DFT results

RPBE gives a single adatom of Ru on Co(0001) with one quarter of its top-layer sites taken by Au (remark: the added element's arrangement is assumed) a distance to the nearest Co atom (at its lowest site) of 2.40 Å, a height above the clean surface's outermost atom (at its lowest site) of 1.30 Å, a Bader charge (at its lowest site) of 0.01 e and a magnitude of its Hirshfeld spin moment (at its lowest site) of 2.06 μB.